Computed values

Formula, Space group, Functional, Density [g/cm³], Energy above competing phases [meV/atom], Cohesive energy [eV/atom], measured
tetragonal ordered GaSb0.8P0.2, I-4, r²SCAN, 5.36, 22, 3.05, -
CuAu-ordered copper aluminum diselenide, -, r²SCAN+rVV10, 4.84, 12, 4.05, "CuAlSe2 (chalcopyrite, I-42d): density = 4.7 g/cm³"